As$_4$Ga$_2$In$_4$NP in C222, S-for-As substitution (S$_{\mathrm{As}}$) (site 2 of 2), with 25% sulfur by GGA-PBE → lattice constant a 5.774 Å, lattice constant b 17.50 Å, lattice constant c 5.836 Å, mean distance from the doped site to its 4 nearest neighbours 2.579 Å, change in volume per atom 0.298 %
Al$_3$As$_2$P in Imm2 by GGA-PBE → lattice constant a 4.001 Å, lattice constant b 11.99 Å, lattice constant c 5.651 Å, density 3.206 g/cm³, mean distance to the nearest neighbour 2.419 Å, shortest distance between two atoms 2.389 Å
In2PSb in R3m, Te substituting for Sb, 1 in 7 by GGA-PBEsol → lattice constant a 4.405 Å, lattice constant c 21.53 Å, mean distance from the doped site to its 4 nearest neighbours 2.883 Å, change in volume per atom 1.004 %
ordered Cd$_{0.5}$Hg$_{0.5}$Te in R3m by GGA-PBEsol → lattice constant a 4.603 Å, lattice constant c 22.50 Å, density 6.855 g/cm³, mean distance to the nearest neighbour 2.815 Å, shortest distance between two atoms 2.813 Å
InSeTeY in R3m by GGA-PBEsol → lattice constant a 4.192 Å, lattice constant c 23.34 Å, density 5.754 g/cm³, mean distance to the nearest neighbour 3.009 Å, shortest distance between two atoms 2.853 Å
AsC$_2$La$_2$PZn$_4$ in P4mm by GGA-PBE → lattice constant a 4.011 Å, lattice constant c 5.893 Å, density 5.861 g/cm³, mean distance to the nearest neighbour 2.300 Å, mean distance from P to its 8 nearest neighbours 2.875 Å, mean distance from As to its 8 nearest neighbours 2.889 Å
Ru2IrAg in Pmmm, Pd substituting for Ru, 12.5% Pd by GGA-PBE → lattice constant a 2.734 Å, lattice constant b 3.881 Å, lattice constant c 5.654 Å, mean distance from the doped site to its 12 nearest neighbours 2.795 Å, change in volume per atom 0.445 %
WSTe in R3m by PBE+D3(BJ) → lattice constant a 3.325 Å, lattice constant c 19.13 Å, density 9.344 g/cm³, mean distance to the nearest neighbour 2.523 Å, mean spacing of the layers 6.377 Å
trigonal Se in P3$_2$21 by GGA-PBEsol → lattice constant a 4.035 Å, lattice constant c 5.129 Å; vs measured: a = 4.364, c = 4.959 Å (grey, hexagonal (A8), 293 K)
N$_2$ScY in P4/mmm by GGA-PBEsol → lattice constant a 3.314 Å, lattice constant c 4.672 Å, density 5.239 g/cm³, mean distance to the nearest neighbour 2.336 Å, shortest distance between two atoms 2.336 Å
Mo$_3$NbS$_8$ in Pmm2, P-for-S substitution (P$_{\mathrm{S}}$) (site 1 of 4), 1 out of 16 by PBE+D3(BJ) → lattice constant a 3.188 Å, lattice constant b 11.86 Å, lattice constant c 5.526 Å, mean distance from the doped site to its 3 nearest neighbours 2.434 Å, change in volume per atom -0.477 %
ordered Ga$_{0.5}$Al$_{0.5}$N in R3m, Cd-for-Al substitution (Cd$_{\mathrm{Al}}$), 1 out of 7 by GGA-PBEsol → lattice constant a 3.176 Å, lattice constant c 15.45 Å, mean distance from the doped site to its 4 nearest neighbours 2.183 Å, change in volume per atom 3.056 %